Computed values

PW91 predicts that the BaAu2PbO4 (0 1 0) surface (C2/m) (9.5 Å film) (remark: doubtful) has a density of states within about 0.2 eV of the Fermi energy of 0.402 states/eV per atom.
LDA predicts that a neutral Pb vacancy in MgPbO2 (P4mm) (32-atom cell) (remark: doubtful) has a calculated maximum gap around the Fermi energy of 0.768 eV.
PET-OMAD-S (machine-learned potential) gives Ta2WMo2 (C2/m) a frequency of the lowest Γ-point optical mode (negative values denote imaginary frequencies) of 113.5 cm^-1.
SCAN gives a (111) film of Li2Te (about 11 Å thick, with Na for the outermost Li) an ionization potential of 2.9 eV.
PBE gives InGa2As3 (P3m1) a cell parameter a of 4.175 angstrom and a cell length c of 10.25 angstrom.
PET-OMAD-S (machine-learned potential) gives the WGeSi (1 1 0) surface (I4mm) (4.6 Å film) a surface energy per unit area of 1.9 J m-2.
PBEsol gives the theta-Al2O3 (0 0 1) surface (10.9 Å film) a mean NN distance of 1.774 angstrom, a film thickness (nucleus to nucleus) of 9.953 angstrom and a shortest interatomic distance of 1.716 angstrom.
rev-vdW-DF2 predicts that NbWMo2S8 (P3m1) has a density of states within about 0.4 eV of the Fermi energy of 0.187 states/eV per atom.
PBE predicts that ordered InP0.25Sb0.75 (Cm) (remark: doubtful: it includes the strain energy of another functional's geometry) has a ΔEf of -0.1 eV/atom.
PBEsol predicts that the 4H-Ge (0001) surface (13.1 Å film, hydrogen-capped) has an excess energy per unit surface area vs. the bulk and free H2 molecules of 0.294 J m-2.
LDA predicts that N-site C (next to 3 Al and 1 Sc) in ordered Sc0.5Al0.5N (R3m) (1 in 14) has a cell parameter a of 3.249 angstrom, a cell length c of 15.96 angstrom, an average bond length at the dopant site (4 nearest neighbors) of 2.067 angstrom and a lattice volume change on a per-atom basis of 0.986 %.
LDA predicts that fluorite-type CoSi2 (Fm-3m) (remark: doubtful: it includes the strain energy of another functional's geometry) has a ΔEf of -0.6 eV/atom. In experiments on CoSi2 (Fm-3m), the formation enthalpy is -24.6 kcal/mol (298 K).
HSE06 predicts that the SnS (0 1 0) surface (Pnma) (4.0 Å film) has an electron affinity of 3.7 eV. In experiments on SnS (Pnma), the electron affinity is 3.65 eV (single crystal, 300 K, XPS and IPES).
LDA gives a 2D sheet of InB2N3 an electron affinity of 2.2 eV.
r2SCAN+SOC gives Si-site Ga (next to 3 Co, 1 Ni and 1 Si) in HfCoNiSi2 (C2/m) (1 in 12) a density of states within about 0.4 eV of the Fermi energy of 0.592 states/eV per atom.
PBE+D3(BJ) predicts that the Ga2CS (11-20) surface (R3m) (7.0 Å film) (remark: doubtful: it includes the strain energy of another functional's geometry) has a surface energy per unit area of 1.2 J m-2.
SCAN predicts that the Cd2P3I (0 0 1) surface (C2/c) (11.1 Å film) (remark: doubtful: it includes the strain energy of another functional's geometry) has a surface energy per unit area of 0.8 J m-2.
PBE+D3(BJ) predicts that a sheet of In2SeS (P3m1) (1 layer) has a cleaving energy of 0.3 J m-2.
LDA predicts that the bcc Fe (1 1 0) surface (17.7 Å film) has a density of states within about 0.2 eV of the Fermi energy of 1.052 states/eV per atom, a spin polarisation in the vicinity of the Fermi level of 29.04 % and a largest on-site spin moment of 2.493 Bohr magnetons.
HSE06 gives a 2D sheet of ScGe2SbSe5 (P3m1) (2 layers) (remark: doubtful: the step to a band edge, which was taken from another method's bands, may not hold here) a calculated band gap of 0.0 eV.
SCAN gives the rhombohedral GeTe (11-20) surface (6.2 Å film) an ionization potential of 4.9 eV.
PBEsol gives the (010) surface of PtPdGeSi (Pmc21) (12.2 Å film) a WF of 4.4 eV.
PBEsol predicts that the TiSe (10-10) surface (P6_3/mmc) (5.8 Å film) has a surface energy per unit area of 0.8 J m-2.
PBEsol gives Mg2In3GaO8 (R-3m) (remark: doubtful: it includes the strain energy of another functional's geometry) a mixing energy relative to MgGa2O4 and MgIn2O4 in the Fd-3m structure of 23.27 meV per atom.